When tetragonal InCuTb₂C (P4/mmm) is calculated with MVS, the total magnetic moment per atom is 2.52 μ_B/atom.

When Co2Ni2SnSi (Pmc21) (1 + 1 superlattice) is calculated with GGA-PBEsol, the total magnetic moment per atom is 0.01 μ_B/atom.

When rhombohedral Cu₃Co₃Pt₂ (R3̄m) (2 + 2 superlattice) is calculated with r²SCAN, the total magnetic moment per atom is 0.80 μ_B/atom.

When monoclinic Ni₃Co₂Fe₃Mo₂ (Pm) (1 + 1 superlattice) is calculated with GGA-PBEsol, the total magnetic moment per atom is 0.84 μ_B/atom.

When NaCuMnTeSe (P3m1) (3 + 3 superlattice) is calculated with GGA-PBEsol, the total magnetic moment per atom is 0.98 μ_B/atom.

We ran WC on MnCoNi2 (P4/mmm) and found that its total magnetic moment per atom is 1.07 μ_B/atom.

We ran r2SCAN+SOC on trigonal VHfSe₄ (P3̄m1) (2 + 2 superlattice) and found that its total magnetic moment per atom is 0.18 μ_B/atom.

We ran AM05 on trigonal MoCs₂I₃Br₃ (P3m1) (1 + 1 superlattice) and found that its total magnetic moment per atom is 0.22 μ_B/atom.

We ran r2SCAN-L on tetragonal Al₂Co₃Fe (P4/mmm) and found that its total magnetic moment per atom is 0.85 μ_B/atom.

We ran GGA-PBEsol on rhombohedral Er₂SbSe (R3̄m) and found that its total magnetic moment per atom is 1.25 μ_B/atom.

When tetragonal AmOBr (P4/nmm) is calculated with HSE, the total magnetic moment per atom is 2.00 μ_B/atom.

We ran HSE on trigonal CdMnSe₂ (P3̄m1) (1 + 1 superlattice) and found that its total magnetic moment per atom is 1.25 μ_B/atom.

We ran r²SCAN on rhombohedral Ni₆SrBa (R3̄m) (2 + 2 superlattice) and found that its total magnetic moment per atom is 0.18 μ_B/atom.

When orthorhombic WTiSi₂O₈ (Imm2) (1 + 1 superlattice) is calculated with rSCAN, the total magnetic moment per atom is 0.03 μ_B/atom.

We ran HSE on Cu2AlFeS4 (I-4) and found that its total magnetic moment per atom is 0.62 μ_B/atom.

When tetragonal CuIr₂Co₂Fe₃ (P4mm) (1 + 1 superlattice) is calculated with r²SCAN, the total magnetic moment per atom is 1.74 μ_B/atom.